Calculated properties

copper zinc tin sulfide (Cu2ZnSnS4) [Pmn21], (210) surface plane, Cu2ZnSnS4-terminated, with Cu2ZnSnS4 beneath, from the bulk band edges / HSE06 / ionization potential: 5.87 eV [experiment: Cu2ZnSnS4 (I-4): ionisation energy 5.28 eV (single crystal, XPS)]